* PtCoAl in I4mm, (100) surface, 5.5 Å film: LDA density of states within about 0.2 eV of the Fermi level 1.057 states/eV per atom, spin polarisation near the Fermi level -57.19 %, largest spin moment on one atom 1.573 μB